Computed values

Crystal  Space group  Method  Remark  Result
LuPt2B  P6222  r2SCAN meta-GGA  metallic, and in good metals electrons carry most of the heat  ratio of bulk modulus to shear modulus 3.21; longitudinal wave speed cL 4.12 km s⁻¹; transverse elastic wave velocity vt 1.93 km s⁻¹; average elastic wave velocity vm 2.18 km s⁻¹; Debye characteristic temperature 259 K; minimum lattice thermal conductivity κ_min 0.71 W/mK
BaSrZnGe  #216  r2SCAN meta-GGA  -  density of states at the Fermi level 0.060 per eV per atom